Crystal	Symmetry	Method	Free-carrier plasma frequency [eV]	Square root of the mean-square Fermi velocity [×10⁵ m/s]	ρ0 × λ [×10⁻¹⁶ Ω m²]	Smallest principal plasma frequency [eV]	Maximum plasma frequency [eV]	ρ × λ (best axis) [×10⁻¹⁶ Ω m²]
GaRhTa	#189	DFT-r2SCAN	3.11	3.23	19.3	2.23	4.36	10.9
Au3Pt3Te8	#166	r2SCAN+rVV10	2.57	3.92	32.3	2.53	2.64	31.3